{"compound": "gaseous Se(NH2)(NHtBu)", "system": "name: amido(tert-butylamido)selenium", "method": "ωB97M-V//ωB97X-D3(BJ)", "remark": "the ion is at best metastable", "Se 4p share of the extra electron's orbital in the relaxed anion [%]": 45, "N 2p share of the extra electron's orbital in the relaxed anion [%]": 44, "Se 4s share of the extra electron's orbital in the relaxed anion [%]": 4, "root-mean-square radius of the extra electron's orbital in the relaxed anion [Å]": 2.1}